compound  symmetry  system  method  substitutional energy [eV]
Gd7 I12 Ru1  R-3  La substituting for Gd (6-fold site), 1 in 14  r2SCAN  -0.4